DFT results

- ordered Cd0.5Zn0.5S0.5Se0.5 in Pmn2_1, (100) facet, 14.2 Å film: HSE06 mean nearest-neighbor separation 2.397 Å, height difference between the highest and lowest nuclei in the film 12.60 Å, separation of the closest pair of atoms 2.254 Å
- Cu2HgI4 in P-42m, In_Hg defect, 1 in 4: r²SCAN lattice parameter along the a axis 6.108 Å, cell parameter along the c axis 6.414 Å, mean distance between the dopant and its 4 nearest neighbours 2.973 Å, atomic volume change ΔΩ/Ω0 1.700 %
- Zr2Nb2Pd in I4/mmm, neutral Zr-on-Pd antisite, 25-atom cell, from the pure elements: rSCAN (remark: doubtful: it includes the strain energy of another functional's geometry) E_form 2.52 eV
- Co8Si in I4/mmm, (110) facet, 20.8 Å film: r²SCAN density of electronic states g(E) within roughly 0.2 eV on either side of the Fermi level 0.653 states/eV per atom, spin polarisation of the electronic states near the Fermi level -53.37 %, maximum atom-resolved spin moment 1.929 μ_B
- HfCuSn in I4/mmm, Bi_Sn defect, 1 in 10: HSE06 density of electronic states g(E) within roughly 0.4 eV on either side of the Fermi level 0.255 states/eV per atom
- PdAu4Ag4 in I4/mmm: r²SCAN lattice parameter along the a axis 8.706 Å, cell parameter along the c axis 4.048 Å, calculated density 14.35 g cm⁻³, mean nearest-neighbor separation 2.874 Å, separation of the closest pair of atoms 2.871 Å
- CoPt in P4/nmm, (101) facet, 10.0 Å film: HSE06 E_vac − EF 4.70 eV
- BaOs4Sb12 skutterudite, V_Os^{0} defect, 34-atom cell: HSE12 density of electronic states g(E) within roughly 0.4 eV on either side of the Fermi level 0.248 states/eV per atom
- ZrReSe4 in C2/m, 2D sheet, 1 layer: HSE06 calculated bandgap energy 0.00 eV
- Hf5Ru4Co in P4/mmm, (110) surface, 9.1 Å film: PBEsol surface formation energy 2.37 J/m^2
- Cu3Sn in P6_3/mmc: BEEF-vdW density of electronic states g(E) within roughly 0.4 eV on either side of the Fermi level 0.275 states/eV per atom
- RbAuC2 in P4/mmm, Rb_i^{0} defect, 32-atom cell, from the pure elements: PBEsol+D3(BJ) (remark: doubtful: it includes the strain energy of another functional's geometry) E_form -0.72 eV
- Sr2Ru2As2N in C2/m, Sb_As defect, 1 in 8: rev-vdW-DF2 density of electronic states g(E) within roughly 0.4 eV on either side of the Fermi level 0.507 states/eV per atom
- LaAu2GaSi in P4/nmm, (100) surface, 6.5 Å film: r²SCAN calculated bandgap energy 0.00 eV
- ZrTi2N in Cmmm, V_Ti^{0} defect, 36-atom cell: r²SCAN mean radial displacement of the defect's first coordination shell (positive outward) 0.128 Å, maximum host-atom displacement 0.130 Å
- HfSeH2 in R-3m, sheet, 3 layers: TASK conduction band minimum below the vacuum level 4.38 eV
- SrPtAl2Si in I4mm, (100) facet, 12.6 Å film: PBEsol surface formation energy 1.22 J/m^2
- RuPt in P4/mmm, (110) facet, 9.5 Å film: PBEsol E_vac − EF 5.36 eV
- SrIr2Ge2 in I4/mmm, (100) facet, 8.4 Å film: r2SCAN+SOC surface formation energy 1.38 J/m^2
- MgRhCuSn in F-43m, (110) facet, 6.7 Å film: r²SCAN E_vac − EF 4.34 eV
- Y6PAs5 in C2/m, V_As^{0} defect (site 2 of 3), 36-atom cell, from the pure elements: r2SCAN+D3(BJ)-ATM E_form 3.79 eV
- PdAg2 in Pnma, (001) surface, 9.1 Å film: EAM (force field) surface formation energy 1.15 J/m^2
- D019 Ti3Sn in P63/mmc, (10-10) surface, 15.2 Å film: HSEsol calculated bandgap energy 0.00 eV
- CrB-type MnB, (100) facet, 8.7 Å film: PBEsol+SOC calculated bandgap energy 0.00 eV [expt.: bulk MnB (Pnma): band gap = 0 eV (a metal, no gap)]
- WAl5 in P6_322, Ge_Al defect (site 1 of 3), 1 in 40: r2SCAN+SOC ΔE_sub 1.06 eV
- Na3InP2O8 in C2/m, N_O defect (site 3 of 3), 1 in 24: LDA (remark: doubtful) calculated largest spacing between adjacent energy levels near the Fermi level 2.527 eV
- Hf6TiC7 in R-3m, V_C^{0} defect (site 1 of 4), 42-atom cell, from the pure elements: HSE06 (remark: doubtful: it includes the strain energy of another functional's geometry) E_form 0.54 eV
- V2MoAu, (100) film, about 9 Å thick (on the ordered crystal's own axes): PBEsol (remark: doubtful: the cells may be in different spin or electronic states, so their differences needn't come from the stated change) density of electronic states g(E) within roughly 0.2 eV on either side of the Fermi level 1.009 states/eV per atom
- shandite-type Pd3Pb2Se2, Sb_Pb defect (6-fold site), 1 in 8: PBEsol density of electronic states g(E) within roughly 0.4 eV on either side of the Fermi level 0.388 states/eV per atom
- CaIrIn2 in Cmcm, (001) facet, 8.0 Å film: PBEsol E_vac − EF 3.79 eV
- cubic BaFeO3, Cl_O defect, 1 in 24: r²SCAN density of electronic states g(E) within roughly 0.4 eV on either side of the Fermi level 0.110 states/eV per atom, spin polarisation of the electronic states near the Fermi level 42.02 %, cell spin magnetic moment 33 μ_B, maximum atom-resolved spin moment 3.538 μ_B
- BaNiSnGe2 in I4mm: PBEsol V/N 21.4 Å³/atom